Calculated properties

wurtzite AlN with O on 6.25% of the anion sites and compensating vacancies on 2.08% of the cation sites, (0001) film at -2% biaxial strain, Al47N45O3 cell, uniform polarization reversal through the layered hexagonal structure | DFT (LDA) | Ps = ΔP/2 along the c axis 142.0 μC/cm2
yttrium-doped wurtzite AlN (8.33% of cation sites), (0001) film, +2% biaxial strain, Al44Y4N48 SQS cell, homogeneous polarization switching via the h-BN-like structure | DFT-PBEsol | Ps = ΔP/2 along the c axis 115.2 μC/cm2
ZrO2, polar orthorhombic phase (Pca21), biaxial strain 0% in the (101) film plane, domain-wall-free switching along the path that swaps polar and spacer layers | r2SCAN+rVV10 (remark: not checked against measurements) | Ps = ΔP/2 along the c axis 53.8 μC/cm2 | spontaneous polarisation normal to the film surface, Ps,⊥ 38.7 μC/cm2
Ga-doped wurtzite Zn0.67Mg0.33O with Ga on 4.17% of cation sites and charge-compensating vacancies on 2.08% of cation sites, zero stress, single Zn29Mg16Ga2O48 SQS, homogeneous polarization switching via the nonpolar h-BN-like phase | DFT (r2SCAN) | Ps = ΔP/2 along the c axis 81.2 μC/cm2